- amorphous InGaZnO4 slab with 6.9 H adatoms per nm² on its originally bare surface, 1.16 nm² surface cell: r2SCAN+rVV10 (remark: a rebuilt layer, which a real surface needn't reach; one patch of a glass that a learned potential made) shift of the vacuum level from the unmodified surface (against the potential deep in the slab) -0.50 eV